First-principles data

Calculations on interstitial Co in diamond cubic Si in Fd-3m (charge +1, spin 1, about Td symmetry, nucleus: Co with 10 Si at 2.42 to 2.74 Å, part of the defect and with the most spin) with DD-PBE0 on HSE06 geometries (remark: transition-metal guests' couplings missed their lab check; the orbital term is left out, and may be large) yield an A_iso(⁵⁹Co) of -108 MHz and a ⁵⁹Co anisotropic HFCC T (A_∥ = a_iso + 2T) of 0.00 MHz.